First-principles data

| formula | space group | system | method | Bader charge of W (in the lowest state) [e] | magnetic moment of W (in the lowest state) [μB] | relaxation volume (in the lowest state) [Å³] | shortest W-Ru distance (in the lowest state) [Å] | shortest W-Al distance (in the lowest state) [Å] |
|---|---|---|---|---|---|---|---|---|
| Ru2Al3 | I4/mmm | W migration by the vacancy mechanism, on Ru's site, paired with a vacancy of Ru | r²SCAN | -1.66 | 0.24 | 3.9 | 2.46 | 2.64 |